{"compound": "gas-phase dissociative ionization e⁻ + AlMe2(OiPr) → AlMe(OiPr) + CH3⁺ + 2 e⁻", "method": "CCSD(T)//ωB97X-D3(BJ)", "remark": "not checked against measurements", "thermodynamic threshold (T = 0 K) [eV]": 13.35}
{"compound": "formation of the NbO⁺/Cl⁻ ion pair in electron collisions with free NbOCl molecules", "method": "B2GP-PLYP-D3(BJ)//ωB97X-D3(BJ)", "remark": "not checked against measurements", "thermodynamic threshold (T = 0 K) [eV]": 8.11}
{"compound": "gas-phase dissociative electron attachment e⁻ + Mo(EtCp)(CO)2(NO) → Mo(CO)2(NO)⁻ + EtCp", "method": "B2GP-PLYP-D3(BJ)//ωB97X-D3(BJ)", "remark": "not checked against measurements", "thermodynamic threshold (T = 0 K) [eV]": 3.56}
{"compound": "gas-phase dissociative electron attachment e⁻ + AsH2(vinyl) → AsH(vinyl)⁻ + H", "method": "ωB97M-V//ωB97X-D3(BJ)", "remark": "not checked against measurements", "thermodynamic threshold (T = 0 K) [eV]": 1.72}
{"compound": "the gas-phase dissociative electron attachment e⁻ + BMe2I → BMeI⁻ + CH3", "method": "CCSD(T)//ωB97X-D3(BJ)", "remark": "not checked against measurements", "thermodynamic threshold (T = 0 K) [eV]": 3.27}
{"compound": "the gas-phase dissociative ionization e⁻ + BH3(NHMe2) → BH3⁺ + HNMe2 + 2 e⁻", "method": "ωB97M-V//ωB97X-D3(BJ)", "remark": "not checked against measurements", "thermodynamic threshold (T = 0 K) [eV]": 13.36}
{"compound": "gas-phase dissociative ionization e⁻ + GeEtCl → GeCl⁺ + C2H5 + 2 e⁻", "method": "r2SCAN-D4//ωB97X-D3(BJ)", "remark": "not checked against measurements", "thermodynamic threshold (T = 0 K) [eV]": 9.81}
{"compound": "formation of the SiF2Br⁺/Cl⁻ ion pair in electron collisions with free SiF2ClBr molecules", "method": "CCSD(T)//ωB97X-D3(BJ)", "remark": "not checked against measurements", "thermodynamic threshold (T = 0 K) [eV]": 9.70}
{"compound": "gas-phase dissociative ionization e⁻ + Mo(NtBu)2Br → Mo(NtBu)2⁺ + Br + 2 e⁻", "method": "ωB97M-V//ωB97X-D3(BJ)", "remark": "not checked against measurements", "thermodynamic threshold (T = 0 K) [eV]": 10.33}
{"compound": "dissociative electron capture by gaseous MnI3 to give MnI2 + I⁻", "method": "PBE0-D3(BJ)//ωB97X-D3(BJ)", "remark": "not checked against measurements", "thermodynamic threshold (T = 0 K) [eV]": -2.04}
{"compound": "TaF3Cl⁻ formation by electron attachment to gas-phase TaF4Cl with loss of a neutral fluorine atom", "method": "ωB97M-V//ωB97X-D3(BJ)", "remark": "not checked against measurements", "thermodynamic threshold (T = 0 K) [eV]": 3.84}
{"compound": "gas-phase electron-impact dissociative ionization Si2H6 + e⁻ → H⁺ + Si2H5 + 2e⁻", "method": "ωB97M-V//ωB97X-D3(BJ)", "remark": "not checked against measurements", "thermodynamic threshold (T = 0 K) [eV]": 17.25}
{"compound": "gas-phase ion-pair formation e⁻ + MoCp(CO) → Mo(CO)⁺ + Cp⁻ + e⁻", "method": "ωB97M-V//ωB97X-D3(BJ)", "remark": "not checked against measurements; a ground state's spin is unsure", "thermodynamic threshold (T = 0 K) [eV]": 8.48}
{"compound": "dissociative electron attachment to gas-phase PtO yielding O⁻ and Pt", "method": "r2SCAN-D4//ωB97X-D3(BJ)", "remark": "not checked against measurements; includes a large, rough spin-orbit shift; a ground state's spin is unsure", "thermodynamic threshold (T = 0 K) [eV]": 3.13}
{"compound": "e + PtCl2(CO)2 → CO + PtCl2(CO)+ + 2e (dissociative ionization, gas phase)", "method": "ωB97M-V//ωB97X-D3(BJ)", "remark": "not checked against measurements", "thermodynamic threshold (T = 0 K) [eV]": 11.61}
{"compound": "gas-phase dissociative ionization e⁻ + TiCl3(NEt2) → TiCl2(NEt2) + Cl⁺ + 2 e⁻", "method": "ωB97M-V//ωB97X-D3(BJ)", "remark": "not checked against measurements", "thermodynamic threshold (T = 0 K) [eV]": 16.98}